DFT results

Compound  experimental value  Theory  Remark  Result
AlP (110) [F-43m]/ZnSiAs2 (110) [I-42d] stack, fit 2  -  r²SCAN+rVV10  this method missed its lab check  valence band offset ΔEv (positive if lower in ZnSiAs2) -0.88 eV; conduction band offset ΔEc (positive if lower in ZnSiAs2) -0.33 eV
Be (10-10) [P63/mmc]/ZnP2 (001) [P43212]  -  r²SCAN+rVV10  this method failed a lab check: work of separation  work of separation W_sep 1.28 J/m2
GaN (110) [F-43m]/SrMg2Sb2 (0001) [P-3m1]  -  r²SCAN+rVV10  -  work of separation W_sep 1.26 J/m2; d_min (film–substrate) 2.01 angstrom; interfacial dipole energy 0.97 eV
Hf5Ga3/SiGe (001)  -  r²SCAN with HSE06 band edges  this method failed its lab check  n-SBH 0.50 eV; p-SBH 0.54 eV
TbTe (100) [Fm-3m]/Ag2F (01-11) [P-3m1]  -  r²SCAN+rVV10  -  work of separation W_sep 2.07 J/m2; d_min (film–substrate) 2.00 angstrom; contact potential -1.31 eV
Si3Ge (112) [P-4m2] [diamond structure (110)]/Si (110) [Fd-3m] stack  the interface of Si with Si0.75Ge0.25: conduction band offset = 20 meV (Si0.75Ge0.25's edge is the higher, film, SiGe compressively strained on unstrained Si, type II, heavily doped, uncertainty at least 60 meV, X-ray photoelectron spectroscopy); the interface of Si0.75Ge0.25 with Si: valence band offset = 0.13 eV (Si0.75Ge0.25's edge is the higher)  HSE06  not checked against measurements  valence band offset ΔEv (positive if lower in Si) 0.26 eV; conduction band offset ΔEc (positive if lower in Si) -0.03 eV
Y2Si2O7 (110) [C2/m] contacted by SmRh (100) [Pm-3m]  -  r²SCAN+rVV10 with HSE06 band edges  this method failed a lab check: a barrier's change between two metals on one substrate; 4f levels left out  n-SBH 2.36 eV; p-SBH 4.26 eV
LaGa2 (0001) [P6/mmm]/MgSiN2 (010) [Pna21]  -  r²SCAN+rVV10  this method failed a lab check: work of separation  work of separation W_sep 2.00 J/m2
Rh2Ge/β-Ga2O3 (100)  -  r2SCAN  -  areal energy density of the interface 1.87 J/m2
ZnS (110) [F-43m] contacted by ZrN (100) [Fm-3m]  -  r²SCAN+rVV10 with HSE06 band edges  this method failed a lab check: a barrier's change between two metals on one substrate  n-SBH 0.64 eV; p-SBH 2.76 eV
Zr (10-10) [P63/mmc]/CuAl (10-1) [C2/m]  -  r²SCAN+rVV10  -  work of separation W_sep 3.59 J/m2; d_min (film–substrate) 2.60 angstrom; contact potential -0.79 eV
Sr5Si3 on AlGaAs2(001)  -  r2SCAN  -  areal energy density of the interface -0.92 J/m2